| Formula | Symmetry | Case | Functional | Remark | Result |
|---|---|---|---|---|---|
| Zr5TaN6 | Pm | - | WC | - | density of states within about 0.4 eV of the Fermi level 0.318 states/eV per atom |
| TiMnTe₄ | No. 164 | Sn-for-Ti substitution, 1 in every 4 substituted | r2SCAN+rVV10 | - | density of states within about 0.4 eV of the Fermi level 0.435 states/eV per atom; spin polarisation near the Fermi level 33.34 %; largest spin moment on one atom 3.709 μB |
| Ti₄Cu₂O | No. 227 | P-for-O substitution, 1 in every 4 substituted | hybrid DFT (HSE06) | - | density of states within about 0.4 eV of the Fermi level 0.329 states/eV per atom; spin polarisation near the Fermi level -11.26 %; net spin moment of the cell 10.82 μB; largest spin moment on one atom 0.501 μB |
| ScNi₃PtAu | No. 160 | - | DFT (r2SCAN) | - | density of states within about 0.4 eV of the Fermi level 0.882 states/eV per atom; shear modulus (Hill average) 80.09 GPa; Young's modulus (Hill average) 209.9 GPa; Poisson's ratio (Hill average) 0.310; longitudinal speed of sound in a polycrystal 4.891 km/s; transverse speed of sound in a polycrystal 2.565 km/s |
| In₃Al₃P₅Sb | No. 156 | Pb-for-Al substitution (site 2 of 3), 1 in every 12 substituted | hybrid DFT (HSE06) | - | density of states within about 0.4 eV of the Fermi level 0.069 states/eV per atom |
| MgRu₂Sn₂ | No. 127 | neutral Sn interstitial, 30-atom supercell | hybrid DFT (HSE06) | - | density of states within about 0.4 eV of the Fermi level 0.312 states/eV per atom |
| PtPd₄Se₈ | No. 166 | neutral Pd-site vacancy (site 2 of 2), 52-atom supercell | DFT (r2SCAN) | - | density of states within about 0.4 eV of the Fermi level 0.403 states/eV per atom |
| BaSi₂ (barium disilicide) | No. 166 | - | TASK | - | density of states within about 0.4 eV of the Fermi level 0.225 states/eV per atom |
| Ti₂Al₅ | No. 2 | - | DFT (r2SCAN) | - | density of states within about 0.4 eV of the Fermi level 0.551 states/eV per atom |
| NbPtS₂Te₂ | No. 1 | - | rev-vdW-DF2 | doubtful: it relaxed to a cell whose proportions differ from the given one's by over 8% | density of states within about 0.4 eV of the Fermi level 0.557 states/eV per atom |
| L10 NiPt | P4/mmm | Cd substituting for Pt, 6.25% Cd | vdW-DF-cx+SOC | - | density of states within about 0.4 eV of the Fermi level 1.553 states/eV per atom; largest orbital moment on one atom, in size 0.078 μB |
| MgRh₂Si | No. 123 | Hg-for-Mg substitution, 1 in every 8 substituted | DFT (LDA) | - | density of states within about 0.4 eV of the Fermi level 0.309 states/eV per atom |
| ZrTiZnGa | I-4m2 | Li substituting for Ga, 12.5% Li | optB88-vdW | - | density of states within about 0.4 eV of the Fermi level 0.806 states/eV per atom |
| Ta3Ni2 | I4/mmm | - | DFT (r2SCAN) | - | density of states within about 0.4 eV of the Fermi level 0.736 states/eV per atom |
| ordered Ta₇W₀.₅Mo₀.₅ | No. 123 | - | r2SCAN+SOC | - | density of states within about 0.4 eV of the Fermi level 1.182 states/eV per atom |
| Sc₂CS | No. 166 | neutral C-site vacancy, 28-atom supercell | v2-sregTM | - | density of states within about 0.4 eV of the Fermi level 0.219 states/eV per atom |